| compound | symmetry | system | theory | remark | result |
|---|---|---|---|---|---|
| reaction Mo(CH2CHCH2)Cp(CO)2* → MoCp(CO)2* + CH2CHCH2* on Mo(110) precovered with 9.1 CO per nm² | - | cell cross-section 1.75 nm^2 | rev-vdW-DF2 | this method missed its lab check on clean surfaces' barriers; the barrier may be far too high, as the path may not begin at the reactant's lowest pose; any barrier to entering the layer is left out | energy of the transition state relative to the gas-phase reactant -1.85 eV |
| AlH(CH3)2* dissociation into Al(CH3)2* and H* on Al-terminated Al3Ta(110) with 7.2 preadsorbed Br atoms per nm² | - | cell cross-section 1.4 nm^2 | harmonic transition-state theory on optB88-vdW//rev-vdW-DF2 | the same calculation in rev-vdW-DF2 missed its lab check on clean surfaces' barriers; the layer has a lower arrangement that the search missed; the barrier may be too high, as the path starts above the reactants' lowest state; the saddle has no imaginary mode on a rigid slab; the surface itself rearranges; counts from the reactant's rearranged layer; the top may be too high, as its layer is in a higher form than the reactant's; may include a further rebuilding of the surface; any barrier to entering the layer is left out | log10 of the reaction probability per collision from the gas (300 °C, if the layer doesn't block it) -6.7 |
| 4H-SiC | - | antisite C on the Si sublattice adjacent to F substituting for C, 4H polytype, charge 0, spin 1/2, on the hexagonal site of Si and the quasi-cubic site of C, about Cs symmetry, nucleus: Si with 4 C at 1.89 to 1.93 Å, 3.02 Å from the atom with the most spin, mean of 2 alike | r²SCAN on HSE06 geometries | - | net spin on the atom (in its Voronoi cell) 0.014 electrons |
| the reactant complex of the gas-phase ligand exchange WOF4 + SiH(CH3)3 → WH(O)F3 + SiF(CH3)3 | - | singlet | PW6B95-D3(BJ)//ωB97X-D3(BJ) | not checked against measurements; a run didn't converge | enthalpy at 298 K relative to the separated reactants -40.5 kJ/mol |
| Ru(Me-amd)2 adsorbed on Al/Ru-terminated RuAl(110) | - | Me-amd: N,N'-dimethylacetamidinate | rev-vdW-DF2 | - | net Bader charge on the adsorbate -1.10 e; work function change on adsorption (one adsorbate per 1.77 nm²) -1.10 eV; highest harmonic wavenumber of the adsorbate 3035 cm-1 |
| OsAl | Pm-3m | free-standing 1.48 nm thick (110) film, 7 atomic layers, 300 K, current along [001] | PBEsol on rescaled r²SCAN geometries | not checked against measurements | ballistic conductance per width (Fermi level shifted by -0.2 eV) 22.8 G₀/nm; ballistic conductance per width (Fermi level shifted by -0.1 eV) 22.5 G₀/nm; ballistic conductance per width (Fermi level shifted by +0.1 eV) 21.3 G₀/nm; ballistic conductance per width (Fermi level shifted by +0.2 eV) 19.5 G₀/nm |
| amorphous In-Ga-Zn-O (In:Ga:Zn = 3:1:2) | - | O atom (bonded to 3 In and 1 Zn; 3.45 Å from the defect) at an O vacancy holding one H (charge -1; as H on metal; the missing O was bonded to 1 In and 2 Zn; nearest metals Zn at 1.8 Å, Zn at 2.0 Å, In at 2.1 Å, In at 3.3 Å and Ga at 3.4 Å) | LAK on r²SCAN geometries | such values missed their lab check; a learned potential made the glass; it may ionize in a larger cell; metals trap two of the electrons, and in HSE06 such forms are almost never as stable as charge +1 | quadrupole coupling C_Q of ¹⁷O -1.55 MHz |
| baddeleyite-type HfO2 | - | N substituting for O adjacent to Y substituting for Hf, charge -1, spin 1/2, on the O site with 4 Hf at a mean 2.20 Å, about C1 symmetry, nucleus: Hf with 6 O at 2.06 to 2.24 Å and 1 N at 2.22 Å, 2.22 Å from the atom with the most spin | PBEsol on HSE06 geometries | this charge is never the stable one | net spin on the atom (in its Voronoi cell) -0.006 electrons |
| post-reaction complex for the gas-phase ligand metathesis MoOF4 + TiCl4 → MoOClF3 + TiCl3F | - | in the singlet electronic state | ωB97X-D3(BJ) | - | Mo-F distance (bond that the reaction breaks) 2.33 Å; Mo-F Mayer bond order (bond that the reaction breaks) 0.21; Ti-Cl distance (bond that the reaction breaks) 4.86 Å; Ti-Cl Mayer bond order (bond that the reaction breaks) 0.00; Mo-Cl distance (bond that the reaction forms) 2.23 Å; Mo-Cl Mayer bond order (bond that the reaction forms) 1.17 |
| beta-Ga2O3 | - | Be substituting for Ga adjacent to Li substituting for Ga, charge -2, spin 1/2, on the Ga site with 4 O at a mean 1.84 Å and the Ga site with 6 O at a mean 2.00 Å, about C1 symmetry, nucleus: O with 1 Be at 1.66 Å and 2 Ga at 1.93 Å, 2.6 Å from the atom with the most spin | DD-PBE0 on HSE06 geometries | - | isotropic ¹⁷O hyperfine coupling a -6.37 MHz; axial ¹⁷O hyperfine coupling b (A∥ = a + 2b) -7.24 MHz; quadrupole coupling eQVzz/h of ¹⁷O 4.77 MHz; net spin on the atom (in its Voronoi cell) 0.039 electrons |
| surface reaction Rh(acac)(CO)2* -> Rh(CO)2* + acac* on the (111) surface of Rh precovered with 6.4 CH3 per nm² | - | 1.57 nm² cell, acac: acetylacetonate | r²SCAN+rVV10//rev-vdW-DF2 | the same calculation in rev-vdW-DF2 missed its lab check on clean surfaces' barriers; any barrier to entering the layer is left out; DFT didn't follow the whole path; the slab's lower magnetic state isn't used | energy of the transition state relative to the gas-phase reactant -0.31 eV |
| monoclinic HfO2(001) slab confined between the (001) faces of two Ti3AlC electrodes | - | O atom (bonded to 2 Hf at 2.01 to 2.02 Å and 1 Ti at 2.13 Å; 2.9 Å from the defect's centre; 2.1 Å into the monoclinic HfO2(001) from the electrode's outer plane) at interstitial C (0.5 Å outside the electrode's outer plane) in a stack | r²SCAN ΔSCF | atoms' shifts narrowly missed their lab check; one small model of the interface; the stack's own moments are left out; the shift's zero is unsure by a few tenths of an eV | core-level O 1s binding-energy shift (relative to the mean line 3 to 5.5 Å from the metal in the monoclinic HfO2(001) without the defect) -0.96 eV |
| gaseous Rh(CH2CHCH2)Cl2(CO)2 | - | - | ωB97X-D3(BJ) | - | dipole moment 1.67 D |
| amorphous In-Ga-Zn-O (In:Ga:Zn = 2:1:1) | - | O atom (neighbours In at 2.07 Å (which has 5 O), In at 2.23 Å (6 O), In at 2.27 Å (6 O), In at 2.39 Å (5 O); 2.26 Å from the defect) at an O vacancy (charge +2; the missing O was bonded to 3 In and 1 Ga; nearest metals In at 2.2 Å, In at 2.3 Å, Ga at 2.4 Å, In at 2.5 Å and In at 3.3 Å), 1 eV broadening applied, energy calibrant: measured ZnO peak | r²SCAN with a full core hole | not checked against measurements; a learned potential made the glass | peak cross-section of the O K-edge absorption (1st of 2 peaks) 1.23 Mb; peak cross-section of the O K-edge absorption (2nd of 2 peaks) 0.69 Mb |
| amorphous In-Ga-Zn oxide (In:Ga:Zn = 1:3:6) | - | O atom (neighbours Zn at 2.03 Å (which has 4 O), Zn at 2.03 Å (4 O), In at 2.14 Å (5 O), In at 2.19 Å (4 O); 3.0 Å from the defect) at an O vacancy holding one H (charge 0; as H on metal; the missing O was bonded to 3 In and 1 Zn; nearest metals Zn at 2.3 Å, In at 2.3 Å, In at 2.3 Å, In at 2.6 Å and In at 3.0 Å) | HSE06 on r²SCAN geometries | not checked against measurements; a learned potential made the glass; it may ionize in a larger cell; this form is never the stable one in HSE06 | isotropic ¹⁷O hyperfine coupling -212 MHz; principal ¹⁷O hyperfine value (smallest in size) -201 MHz; principal ¹⁷O hyperfine value (middle in size) -202 MHz; principal ¹⁷O hyperfine value (largest in size) -234 MHz |
| amorphous Ga-Zn oxide (Ga:Zn = 1:2) | - | O atom (neighbours Ga at 1.85 Å (which has 4 O), Zn at 1.92 Å (4 O), Zn at 1.94 Å (4 O)), defect-free, quenched sample 1, 1 eV broadening, energy scale calibrated to ZnO's measured peak | r²SCAN with a full core hole | not checked against measurements; a learned potential made the glass | peak cross-section of the O K-edge absorption (1st of 5 peaks) 0.98 Mb; peak cross-section of the O K-edge absorption (2nd of 5 peaks) 0.88 Mb; peak cross-section of the O K-edge absorption (3rd of 5 peaks) 0.58 Mb; peak cross-section of the O K-edge absorption (4th of 5 peaks) 0.55 Mb; peak cross-section of the O K-edge absorption (5th of 5 peaks) 0.39 Mb |